intermetallic Y2IrAg (Fm-3m) | DFT-r2SCAN | mean Y Bader volume: 15.1 Å^3 | mean Ir Bader volume: 31.6 Å^3 | mean Ag Bader volume: 24.2 Å^3
Ba2Bi2O5 (barium bismuth oxide) (P4/mmm) | DFT-r2SCAN | (ρλ)_max (worst transport axis): 172 ×10⁻¹⁶ Ω m²
intermetallic Ba3Ag4Al7 (C2/m) | DFT-r2SCAN | elastic stiffness constant C11: 61.6 GPa | elastic stiffness constant C12: 30.9 GPa | elastic stiffness constant C13: 15.1 GPa | elastic stiffness constant C22: 98.4 GPa | elastic stiffness constant C23: 29.9 GPa | elastic stiffness constant C33: 63.6 GPa
LaTiTe3 (C2/m) | r2SCAN+rVV10 | La-5d N(E_F) per eV per La atom: 0.12 | La-4f N(E_F) per eV per La atom: 0.020 | Ti-3d N(E_F) per eV per Ti atom: 0.74 | Te-5s N(E_F) per eV per Te atom: 0.002 | Te-5p N(E_F) per eV per Te atom: 0.070
cesium pentafluoroaluminate (Pmn21) | DFT-r2SCAN | electron effective mass along a: 0.52 mₑ | conduction-band effective mass along c: 0.54 mₑ | m_e* along b: 0.56 mₑ
intermetallic BaPd2Bi (Pmmn) | r2SCAN+rVV10 | B_0: 49 GPa
intermetallic CoRh6Pt5 (Immm) | DFT-r2SCAN | E_form: -0.04 eV per atom
CmBrCl2 (Pm) | r2SCAN+rVV10 | calculated electronic band gap: 3.54 eV
Ba2MgPd3As4 (barium magnesium palladium arsenide) (P-4m2) | DFT-r2SCAN | R(450 nm): 30 % | R(550 nm): 24 % | R(633 nm): 39 % | R(650 nm): 41 %
BaCd2BiSb (barium cadmium bismuth antimonide) (P3m1) | r2SCAN+rVV10 | N(E_F) with SOC: 0.03 per eV per atom
intermetallic ZrNbCo (Fddd) | DFT-r2SCAN | density of states at the Fermi energy: 0.97 per eV per atom
Ba2MgFe2B2P4O18 (P1) | r2SCAN+U shifted to the HSE06 gap | photon energy at which the direct absorption coefficient reaches 1 μm⁻¹: 5.62 eV | calculated blueshift of the absorption onset from the bandgap: 1.98 eV | photon energy at which the direct absorption coefficient reaches 10 μm⁻¹: 6.48 eV | direct absorption coefficient at 589 nm: 0.00 per μm | ideal solar cell efficiency for a 0.5 μm thick absorber with direct absorption only: 0.0 %
intermetallic Y4Co7Sn6 (Im-3m) | DFT-r2SCAN | Y 4d electron count per atom (filled states): 2.4 | normalized first moment of the occupied Y 4d projected density of states about E_F: -2.36 eV | Co 3d electron count per atom (filled states): 7.8 | normalized first moment of the occupied Co 3d projected density of states about E_F: -2.10 eV | Sn 5s electron count per atom (filled states): 1.4 | normalized first moment of the occupied Sn 5s projected density of states about E_F: -7.82 eV
intermetallic MgZrCoIr (F-43m) | DFT-r2SCAN | cell volume per atom: 15.8 Å³ per atom
Zr2O3 (Pnma) | DFT-HSE06 | calculated minimum direct band gap: 0.85 eV | calculated band gap in the presence of spin-orbit coupling: 0.67 eV
intermetallic ScNiRhAu (Pmmm) | DFT-r2SCAN | plasma energy: 3.98 eV | root-mean-square Fermi velocity: 3.43 ×10⁵ m/s | bulk resistivity × electron mean free path: 12.6 ×10⁻¹⁶ Ω m² | minimum plasma frequency: 3.77 eV | ħω_p (max): 4.17 eV | ρλ along the most favorable axis: 11.4 ×10⁻¹⁶ Ω m²
CsPbCuS2 (cesium lead copper sulfide) (P2/c) | r2SCAN+rVV10 shifted to the HSE06 gap | long-wavelength index of refraction: 2.45 | high-frequency dielectric constant: 6.01 | refractive index at a wavelength of 589 nm: 2.75 | long-wavelength Δn: 0.293 | birefringence value (Δn) at λ = 589 nm: 0.493 | photon energy at which the direct absorption coefficient reaches 1 μm⁻¹: 2.44 eV
AcFeN2 (actinium iron nitride) (P3121) | DFT-r2SCAN | cell volume per atom: 15.8 Å³ per atom
intermetallic CsIn2Bi2 (I4/mmm) | r2SCAN+rVV10 | normalized first moment of the occupied Bi 6s projected density of states about E_F: -10.99 eV | Bi 6p electron count per atom (filled states): 3.5 | normalized first moment of the occupied Bi 6p projected density of states about E_F: -2.65 eV
fluorite-type dysprosium dihydride | DFT-r2SCAN | plasma energy: 4.84 eV | root-mean-square Fermi velocity: 7.06 ×10⁵ m/s | bulk resistivity × electron mean free path: 14.9 ×10⁻¹⁶ Ω m²
intermetallic CaPd2Zn2 (I4/mmm) | DFT-r2SCAN | (ρλ)_max (worst transport axis): 19.7 ×10⁻¹⁶ Ω m²
4H-BaMnO3 (P63/mmc) | r2SCAN+U shifted to the HSE06 gap | long-wavelength index of refraction: 2.32 | high-frequency dielectric constant: 5.40 | refractive index at a wavelength of 589 nm: 2.45 | long-wavelength Δn: 0.127 | birefringence value (Δn) at λ = 589 nm: 0.159 | Abbe value: 13
AuSeTe (P3m1) | r2SCAN+rVV10 | bare intraband plasma frequency ħω_p: 7.41 eV | smallest eigenvalue of the unscreened plasma frequency tensor: 7.16 eV | lowest plasmon excitation energy: 16.95 eV | plasmonic figure of merit −ε′/ε″ at 633 nm: 2.4 | fraction of incident sunlight absorbed by an opaque specimen: 16 % | light transmittance τ_v of a 10 nm layer: 28 %
BaLaCo4P4 (barium lanthanum cobalt phosphide) (P4/mmm) | DFT-r2SCAN | plasma energy: 3.56 eV | root-mean-square Fermi velocity: 4.28 ×10⁵ m/s | bulk resistivity × electron mean free path: 17.7 ×10⁻¹⁶ Ω m² | minimum plasma frequency: 1.42 eV | ħω_p (max): 4.25 eV | ρλ along the most favorable axis: 12.5 ×10⁻¹⁶ Ω m²
Li3VCl6 (lithium vanadium chloride) (C2) | r2SCAN+U | E_above_hull: 7 meV per atom | ρ: 2.35 g cm⁻³
Co3Ni (Pm-3m) | DFT-r2SCAN | G: 86.1 GPa | tensile modulus: 228 GPa | Poisson's ratio ν: 0.32 | ρ: 9.14 g cm⁻³ | hydrostatic bulk modulus: 213 GPa | universal anisotropy factor A_U: 4.5
RbMnH3 (rubidium manganese hydride) (P63/mmc) | DFT-r2SCAN | Rb 4p electron count per atom (filled states): 6.0 | centroid of the occupied Rb 4p PDOS (E_VBM = 0): -11.66 eV | Mn 3d electron count per atom (filled states): 5.4 | centroid of the occupied Mn 3d PDOS (E_VBM = 0): -2.70 eV | H 1s electron count per atom (filled states): 1.5 | centroid of the occupied H 1s PDOS (E_VBM = 0): -3.56 eV
CaIrB (calcium iridium boride) (P-6m2) | DFT-r2SCAN | bare intraband plasma frequency ħω_p: 5.09 eV | smallest eigenvalue of the unscreened plasma frequency tensor: 2.75 eV | lowest plasmon excitation energy: 1.72 eV | width of the transparency window above the plasmon: 0.00 eV | fraction of incident sunlight absorbed by an opaque specimen: 47 % | light transmittance τ_v of a 10 nm layer: 36 %
Ag5Br8 (silver bromide) (C2/m) | r2SCAN+rVV10 | total magnetic moment per atom: 0.00 μB/atom
CaFe3Al9 (C2/m) | DFT-r2SCAN | elastic stiffness constant C11: 232 GPa | elastic stiffness constant C12: 43.1 GPa | elastic stiffness constant C13: 39.9 GPa | elastic stiffness constant C22: 190 GPa | elastic stiffness constant C23: 61.3 GPa | elastic stiffness constant C33: 209 GPa
intermetallic Zr2WIn (P4/mmm) | DFT-r2SCAN | V_zz at the Zr nucleus: 2.40 ×10²¹ V/m² | asymmetry parameter of the electric field gradient at Zr: 0.00 | magnitude of e²qQ/h at the Zr site: 10.2 MHz | frequency of the uppermost Zr NQR line: 3.07 MHz | V_zz at the W nucleus: 22.4 ×10²¹ V/m² | asymmetry parameter of the electric field gradient at W: 0.00
OSb2Sr3 (Cmcm) | r2SCAN+rVV10 | volume-normalised absorption cross-section of a small spherical particle in water over 400–700 nm: 22 μm²/μm³ | volume-normalised absorption cross-section of a small spherical particle in water over 700–1350 nm: 13 μm²/μm³